Calculated properties

* monoclinic PbSn2S2Se (P21, #4), neutral Pb on the Se site, pure-element reservoirs, 24-atom supercell: SevenNet-l3i5 (machine-learned potential) defect formation energy 2.27 eV